α-cristobalite SiO2(101) with 4.9 single silanols per nm², reaction O-SiH2Me* + O3 → O-SiHMe(OOOH)* (oxidant's insertion; following O-H* + SiH3Me → O-SiH2Me* + H2; the grafted Si is bonded to one O of the surface), 1.63 nm² cell | r2SCAN+rVV10 (remark: not checked against measurements) | binding energy before reaction (negative if bound) -0.38 eV | reaction energy relative to the separated reactants -3.72 eV | energy of the product at the best site found, relative to the separated reactants -4.06 eV